DFT results

- DyNbO4 in I41/a, interstitial Nb: r²SCAN with HSE06 band edges (remark: 4f levels left out) (5+/3+) thermodynamic transition level above the valence band edge 2.99 eV, (5+/3+) thermodynamic transition level below the conduction band edge 2.47 eV, (3+/2+) thermodynamic transition level above the valence band edge 3.29 eV, (3+/2+) thermodynamic transition level below the conduction band edge 2.17 eV, (2+/+) thermodynamic transition level above the valence band edge 3.45 eV, (2+/+) thermodynamic transition level below the conduction band edge 2.01 eV
- Mn<sub>2</sub>FePt in No. 119: r²SCAN V<sub>zz</sub>(Pt) -19.0 ×10²¹ V/m², η of the EFG at Pt 0.00